Crystal; Symmetry; System; Functional; Remark; Orbital contribution to the transverse MR ratio (3-axis avg., B·λ = 100 T·nm) [%]; Orbital contribution to the transverse MR ratio (3-axis avg., B·λ = 1000 T·nm) [%]; Three-axis-averaged longitudinal orbital magnetoresistance at Bλ = 100 T·nm [%]; Three-axis-averaged longitudinal orbital magnetoresistance at Bλ = 1000 T·nm [%]
Nd2CuO4-type La2O4Pd; -; r2SCAN-relaxed structure; r2SCAN + spin-orbit coupling + Boltzmann transport with a constant mean free path; "not checked against measurements; it has a gap, or nearly one, in some functional, so may be no metal"; 0.77; 33; 0.64; 11
intermetallic ZrSn2; Fddd, No. 70; r²SCAN geometry, a < b < c setting; r2SCAN + Boltzmann transport with a constant mean free path; not checked against measurements; 1.1; 33; 0.45; 13
ScPdGa; Pnma; r2SCAN structure, axes b < a < c; HSE06 + Boltzmann transport with a constant mean free path; not checked against measurements; 2.4; 50; 0.97; 17
intermetallic BaIr2In9; P6/mmm, No. 191; r2SCAN-relaxed structure; LAK + Boltzmann transport with a constant mean free path; not checked against measurements; 1.0; 36; 0.44; 14